Compound & Symmetry & Case & Method & Calculated electronic band gap [eV] & observed \\
\hline
CrIrTe & Cmcm & - & HSE06+D3(BJ) & 0.0 & - \\
orthorhombic diantimony trisulfide & - & -0.75% biaxial strain in the (100) plane & rev-vdW-DF2 & 1.2 & unstrained Sb2S3 (Pnma): band gap 1.7 eV (0 K) \\
Nb2MoS2Se4 & P3m1 & - & MS-PBEl & 0.0 & - \\
BaSr₂Ti₃O₉ & P-3m1, no. 164 & +0.8% uniaxial strain along [11-20] & mBJ & 2.7 & - \\
sanmartinite (zinc tungsten oxide) & - & - & PBEsol & 2.8 & - \\
molybdenum(IV) bromide & C2/m, no. 12 & +0.8% uniaxial strain along [001] & LDA & 0.0 & - \\
C₈H₂₀AsLiO₄ & C2/c, no. 15 & at 9 GPa & HSE06+D3(BJ) & 1.0 & - \\
CaAsF & Cmcm, no. 63 & - & PBEsol+D3(BJ) & 0.0 & - \\
L12 Ag₃In & - & -1.2% uniaxial strain along [110] & HSE06 & 0.0 & - \\
KTi₂F₇ & Cmmm, no. 65 & - & r2SCAN+rVV10 & 0.0 & - \\
Ga2AsBi & I-42d & at 1.5 GPa & optPBE-vdW & 0.0 & - \\
OsSb6O12 & R-3 & on the lattice of OsBi6O12 & r2SCAN+D3(BJ) & 0.0 & - \\
C₄H₃As₃ & Pc, no. 7 & - & HSE06+D3 & 2.8 & - \\
Fe₃CoMn₂ & C2/m, no. 12 & -1.6% biaxial strain in the (001) plane & r2SCAN & 0.0 & - \\
Sn2H2Cl4 & P21/c & - & rMS-RPBEl & 3.6 & - \\
Sr₂ScCuO₆ & Fm-3m, no. 225 & - & PBEsol & 0.0 & - \\